Mn<sub>7</sub>Fe (space group Fm-3m), Co<sub>Mn</sub> (next to 12 Mn), site fraction 1/28 by DFT (r2SCAN) (remark: doubtful: the cells may be in different spin or electronic states, so their differences needn't come from the stated change) → spin polarization around the Fermi energy -10.20 %, net spin magnetization integrated over the cell 17.39 μB, largest local magnetic moment (spin contribution) 2.550 μB
Ti3CoS6 (space group R-3), neutral Co-on-S antisite, 30-atom cell by r²SCAN+rVV10 → spin polarization around the Fermi energy -24.49 %, net spin magnetization integrated over the cell 5.853 μB, largest local magnetic moment (spin contribution) 2.060 μB
FePd2Cu (space group P4/mmm), (110) surface, 7.7 Å film by DFT (r2SCAN) (remark: doubtful) → spin polarization around the Fermi energy -49.72 %
Ni<sub>8</sub>Ge (space group I4/mmm) by BEEF-vdW (remark: doubtful: the average over energy may be far from the value at the Fermi level itself, and can even change the other way) → spin polarization around the Fermi energy -37.52 %
ErCuSi (space group P6<sub>3</sub>/mmc), Lu<sub>Er</sub>, site fraction 1/8 by DFT (r2SCAN) → spin polarization around the Fermi energy -72.84 %, net spin magnetization integrated over the cell 20.68 μB, largest local magnetic moment (spin contribution) 2.880 μB
Fe<sub>5</sub>Ni<sub>6</sub>Ge (space group Immm), (001) face, d<sub>slab</sub> = 15.7 Å by DFT (r2SCAN) (remark: doubtful) → spin polarization around the Fermi energy -52.74 %
monoclinic BaIrO3 (space group C2/m), Sb substituting for Ir (site 3 of 4), 1 in 6 by DFT (r2SCAN) (remark: doubtful: the average over energy may be far from the value at the Fermi level itself, and can even change the other way) → spin polarization around the Fermi energy -23.25 %
ZrIrCoZn (space group F-43m), Pt substituting for Ir, 1 in 8 by DFT (r2SCAN) → spin polarization around the Fermi energy -8.34 %, largest local magnetic moment (spin contribution) 1.108 μB
Sr<sub>3</sub>Fe<sub>2</sub>SnO<sub>9</sub> (space group P-3) by DFT (r2SCAN) (remark: doubtful) → spin polarization around the Fermi energy 81.13 %
MnAu<sub>2</sub>Sn<sub>6</sub> (space group Immm), (001) face, d<sub>slab</sub> = 14.3 Å by DFT (r2SCAN) → spin polarization around the Fermi energy -8.09 %, largest local magnetic moment (spin contribution) 3.212 μB
gadolinium ditelluride (space group P4/nmm), (100) face, d<sub>slab</sub> = 6.6 Å by hybrid DFT (HSE06) → spin polarization around the Fermi energy -9.80 %, largest local magnetic moment (spin contribution) 7.117 μB
Ti<sub>3</sub>Ni<sub>13</sub> (space group P-6m2), vanadium at the Ti position (site 1 of 2), dopant: V, 16.7% by DFT (PBEsol) → spin polarization around the Fermi energy -19.22 %
RuPd<sub>5</sub>Pt<sub>3</sub> (space group Imm2) by vdW-DF2 → spin polarization around the Fermi energy -2.92 %
Cu3Au-type PtNi<sub>3</sub>, Mg<sub>Pt</sub>, site fraction 1/8 by DFT (PBEsol) (remark: doubtful: the average over energy may be far from the value at the Fermi level itself, and can even change the other way) → spin polarization around the Fermi energy -51.25 %
NbCo<sub>2</sub>Te<sub>3</sub> (space group P2<sub>1</sub>/m), ultrathin sheet, number of layers: 1 by DFT-LDA (remark: doubtful: differences from other cells or methods may come from unequal k-meshes, smearings or other settings) → spin polarization around the Fermi energy -45.15 %
Ce<sub>2</sub>YCd<sub>9</sub> (space group Immm) by DFT (PBEsol) → spin polarization around the Fermi energy 55.57 %, largest local magnetic moment (spin contribution) 0.707 μB, CeCd<sub>3</sub>–YCd<sub>3</sub> mixing energy (Fm-3m endmembers as reference) 5.586 meV atom⁻¹